Calculated properties

YZr8 (P6/mmm, #191) | MACE-MPA-0 (machine-learned potential) | lowest ω_opt(Γ) (< 0 if imaginary) 67.42 1/cm
SiGeO4 (P-3m1) | rVV10 | K0 82 GPa